We ran r²SCAN on Mn2CoGe (F-43m) (-3% (001) biaxial strain) and found that its theoretical energy band gap is 0.00 eV.

We ran PBEsol on Ni3In2Ge (P6/mmm) (-0.8% (11-20) biaxial strain) and found that its strain component in the direction normal to (11-20) is 0.759 %.

When TiIrCoAl (F-43m) (external pressure of 4 GPa) is calculated with WC, the mean Fermi velocity ⟨v_F⟩ is 3.361 10⁵ m/s and the maximum spin magnetic moment on a single atom is 0.898 μ_B.

When Nb2Mo2CN2 (Imm2) is calculated with HSE06, the V/N is 11.3 A^3/atom.

We ran PET-MAD-S 1.6 (machine-learned potential) on BeZnS2 (I-42d) and found that its formation enthalpy is -1.14 eV per atom.

When Ca2ZnGa (Fm-3m) (in the Ca2AuGa lattice) is calculated with PBEsol+D3, the DOS within ~0.2 eV of E_F is 0.551 states/eV per atom and the mean Fermi velocity ⟨v_F⟩ is 6.736 10⁵ m/s.

We ran PET-MAD-S 1.6+D3(BJ) (machine-learned potential) on Ba2MgF6 (I4/mmm) (+0.75% (001) biaxial strain) and found that its strain energy is 0.695 meV atom⁻¹ and its average in-plane stress (tensile positive) is 0.992 GPa.

We ran GFN1-xTB (tight binding) on Si5GeSn4 (R3m) and found that its V/N is 26.4 A^3/atom.